Computed values

Calculations on a Ba_Nb center in Cu3Nb2O8 (P-1) (1 in every 4 substituted) with r²SCAN (remark: not the ground state; doubtful: two programs disagree under PBEsol) yield a net spin moment of the cell of 3 μB.
Calculations on Cl substituting for S in Cu2Al2STe3 (C2) (1 in 4) with PBEsol (remark: doubtful) yield a net spin moment of the cell of 0.333 μB and a largest spin moment on one atom of 0.035 μB.
With PBEsol, we obtain for a Fe_Zn center in stannite Cu2ZnGeSe4 (1 in every 4 substituted) (remark: doubtful: the moment doesn't fit the electron count, so bands are partly filled on this k-mesh) a net spin moment of the cell of 3.849 μB and a largest spin moment on one atom of 2.910 μB.
With r²SCAN, we obtain for an As_O center (2-fold site) in InVO4-V (1 in every 16 substituted) a net spin moment of the cell of 1 μB and a largest spin moment on one atom of 0.799 μB.
With r²SCAN, we obtain for Ag substituting for Ge in GeHfO3 (R3m) (1 in 7) a net spin moment of the cell of 1 μB and a largest spin moment on one atom of 0.054 μB.
Calculations on a Cl_S center (site 3 of 6) in MgCd2Zn3S6 (P3m1) (1 in every 24 substituted) with HSE06 (remark: doubtful) yield a net spin moment of the cell of 0.500 μB and a largest spin moment on one atom of 0.021 μB.
Calculations on Ca substituting for Zr in Ruddlesden-Popper Ba2ZrO4 (I4/mmm) (1 in 5) with PBEsol+SOC yield a net spin moment of the cell of 1.982 μB, a largest spin moment on one atom of 0.269 μB and a largest orbital moment on one atom, in size of 0.005 μB.
Calculations on a Fe_Ge center in chalcopyrite ZnGeAs2 (I-42d) (1 in every 8 substituted) with vdW-DF2 yield a net spin moment of the cell of 4 μB and a largest spin moment on one atom of 3.131 μB.